DFT results

Compound  Space group  Case  measured  Functional  Calculated VBM–CBM gap [eV]
Al3 N4 Sc1  Pmm2  with the lattice vectors of GaAl₃N₄  -  GW (G0W0 from PBEsol)  3.78
Ge1 Si1 Ta1  Fdd2  uniaxial strain ∥ [100]: +1.5%  unstrained Ge1 Si1 Ta1 (phase not stated): band gap 0 eV (metallic, no gap)  AM05  0.00
In1 Si1  P6₃mc  -  -  vdW-DF  0.00
Cd4 Mg3 Se1 Te6  Cm  (001) plane strained biaxially by +1%  -  HSE06@PBE  2.01
O5 Si1 Zn3  R3m  -  -  PBE+D3(BJ)  1.05
As3 Bi2 I3 Sc2  C2/m  -  -  WC  0.00
RuCo3Si4  R3  +1% uniaxial strain along [1-100], other dimensions held  -  revPBE  0.00
zinc-blende ZnSe  -  -  band gap 2.67 eV (cubic, 300 K)  LDA+U  1.38
Al1 Se2 Tl1  I4/mcm  (100) plane strained biaxially by +1.5%  -  GW (G0W0 from PBE)  1.19
As5 P1 V6  P6̄2m  -  -  GGA-PBEsol  0.00
Cr1 Na1 O2  C2/m  -  -  rSCAN  2.58
N8 Nb7 Zr1  C2/m  -  -  DFT-LDA  0.00